Computed values

compound, symmetry, system, theory, remark, result
SbTeSe(2 0 -1) slab, "C2/m, No. 12", SbTeSe termination above SbTeSe, r2SCAN+rVV10, -, direction-averaged surface stress (tensile positive) -0.2 N/m
tin oxide Sn3O4, "P2_1/c, No. 14", "Cl_O, atomic position 4e: 0.23, 0.68, 0.5", r2SCAN+rVV10 with HSE06 band edges, -, "PL FWHM (300 K, hole capture, initial charge 0) 0.39 eV"
hafnium zirconium oxide HfZrO4, "Pc, No. 7", "nearest-neighbor Si_Hf–Ga_Hf pair, ordered alloy", PBE0, the host may rearrange around Ga_Hf–Si_Hf(+2); the host may rearrange around Ga_Hf(+1), pairing energy for Ga_Hf^{•} + Si_Hf^{•} ⇌ (Ga_Hf-Si_Hf)^{••} (energy cost of separating the pair) 0.43 eV
CaS2C2N2, "C2/c, No. 15", Cl_S, hybrid DFT (HSE06), -, (+1/-1) CTL above the VBM 1.59 eV; (+1/-1) CTL below the CBM 3.01 eV
Cu2MgSiTeSe3, Cm, "(110) surface, ending in half a plane of Mg over Te, from the bulk band edges", hybrid DFT (HSE06), -, valence band maximum below the vacuum level 5.71 eV
barium lanthanum silver sulfide Ba2LaAg5S6, "C2/m, No. 12", Eu_La, r2SCAN with HSE06 band edges, -, (0/-1) CTL above the VBM 0.56 eV; (0/-1) CTL below the CBM 1.70 eV
Ba3TiS5, I4/mcm, "Al on Ti's site, in the growth that favours it most", r2SCAN+rVV10 with HSE06 band edges, further charges may be stable, defect formation energy E^f for a mid-gap Fermi level -0.33 eV
MgIn2SnAs4, I-42m, Li on Mg's site, hybrid DFT (HSE06), -, (0/-1) CTL above the VBM 0.03 eV; (0/-1) CTL below the CBM 0.89 eV
Cu2MnGeS4, Pmn21, "(010) surface, ending in 2 S over 2 Cu", DFT (r2SCAN), -, surface energy 0.26 J/m^2
AgTiO5As(1 0 0) slab, "C2/c, No. 15", "O termination above O and AgTiOAs, from the bulk band edges", DFT (r2SCAN), -, valence band maximum below the vacuum level 6.53 eV
Y4PtS2, Cmcm, "(100) surface, ending in Y4PtS2 over Y4PtS2", DFT (r2SCAN), -, surface energy 1.33 J/m^2
garnet Al5Y3O12, -, "migration of the vanadium interstitial, +2 charge state, unpaired electrons: 3", hybrid DFT (HSE06), -, migration barrier in all three dimensions 1.03 eV